HfMgO₃ (R3̄) | HSE06 hybrid DFT | E_f: -3.25 eV/atom
MgP₂ (Pna2₁) | diffusion Monte Carlo on cohesion (with LDA's fixed nodes, against r2SCAN) | change in cohesive energy on going from DFT to diffusion QMC: -0.11 eV/atom